DFT results

With BLYP, we obtain for intermetallic Cu5NiSn2 (Pmm2) a Fermi-level density of states of 0.353 states/eV per atom.

Calculations on monoclinic niobium ditelluride (at 6 GPa) with optB88-vdW yield a Fermi-level density of states of 0.388 states/eV per atom.

Calculations on rocksalt molybdenum mononitride (with the lattice vectors of TiN) with PBEsol yield a Fermi-level density of states of 0.755 states/eV per atom and an average vF of 6.742 10⁵ m/s.

With PBE, we obtain for intermetallic Sr2Mn2ZnBi3 (I4mm) a Fermi-level density of states of 0.647 states/eV per atom, a spin polarization P close to the Fermi level of -18.72 % and a largest single-site spin moment (m_max) of 3.460 μ_B.